Calculated properties

We ran r2SCAN+rVV10 on qtz-C8H4F6N4Zn and found that its calculated bandgap energy is 4.80 eV.
We ran r2SCAN shifted to the HSE06 gap on Na2(OH)I (P21/m) and found that its principal refractive index at 589 nm (axis inclined 8° to c) is 1.77, its refractive index nb at 589 nm is 1.78 and its refractive index at 589 nm nearly normal to the bc plane is 1.78.
We ran HSE on CuLa2O6Rh (R-3) and found that its calculated minimum direct band gap is 1.06 eV.
When 121Sb Mössbauer spectroscopy of GeLiO5Sb (C2/c) is calculated with r²SCAN, the isomer shift (IS) at the Sb site relative to InSb is 8.80 mm/s, the electric quadrupole interaction parameter eQV_zz for antimony is -1.56 mm/s, the EFG tensor eigenvalue Vzz for Sb is 3.55 ×10²¹ V/m² and the quadrupole asymmetry parameter for antimony is 0.95.